First-principles data

- the reaction HCOOH* → COOH* + H* on Ir(111) precovered with 1.9 acac per nm², 1.61 nm² cell, acac: acetylacetonate: harmonic transition-state theory on RPBE//rev-vdW-DF2 log10(k_f/s⁻¹) at 200 °C 2.9, log10(k_f/s⁻¹) at 300 °C 4.4, log10(k_f/s⁻¹) at 400 °C 5.4, log10 k_b (s⁻¹ per site, unit coverages) at 300 °C -2.0
- cyclo[C(CH(CH₂)(CH₃))CHCHC(CH₃)CHCH](ads) + O(ads) → cyclo[C(C(CH₂)(CH₃))CHCHC(CH₃)CHCH](ads) + OH(ads) on Ru(10-15): harmonic transition-state theory on optB88-vdW//rev-vdW-DF2 (remark: the same calculation in rev-vdW-DF2 missed its lab check on barriers; a lower path, on which other bonds change too, may exist) log₁₀(k_1/s⁻¹), forward step, per site with θ = 1 for each adsorbed reactant, T = 200 °C -4.4, log₁₀(k_1/s⁻¹), forward step, per site with θ = 1 for each adsorbed reactant, T = 300 °C -1.4, log₁₀(k_1/s⁻¹), forward step, per site with θ = 1 for each adsorbed reactant, T = 400 °C 0.7, log10 k_b (s⁻¹ per site, unit coverages) at 300 °C -3.9